r²SCAN with HSE06 band edges run on Pd3Hf gate electrode on alumina (remark: a learned potential made the glass; doubtful) finished: Schottky barrier height for holes = 3.979 eV